Simulation summary

Within RPBE, Sc transport along the (112̄2)/[11̄00] symmetric tilt grain boundary in hexagonal close-packed Ru (remark: the same calculation in r2SCAN missed its lab check) is found to have an Arrhenius activation energy for diffusion along [11̄00], including any point-defect formation term of 3.90 eV, an Arrhenius activation energy for diffusion along [112̄3̄], including any point-defect formation term of 3.37 eV, an activation energy difference relative to bulk diffusion, along the easiest direction of -1.09 eV and an activation enthalpy of s·δ·Dgb relative to volume diffusion, lowest-energy direction of -1.60 eV.
Within RPBE, Mn migration along the fcc Ir Σ11 (113)[11̄0] symmetric tilt GB (remark: the same calculation in r2SCAN missed its lab check) is found to have an Arrhenius activation energy for diffusion along [11̄0], including any point-defect formation term of 2.48 eV, an Arrhenius activation energy for diffusion along [332̄], including any point-defect formation term of 3.54 eV, an activation energy difference relative to bulk diffusion, along the easiest direction of -1.51 eV and an activation enthalpy of s·δ·Dgb relative to volume diffusion, lowest-energy direction of -1.58 eV.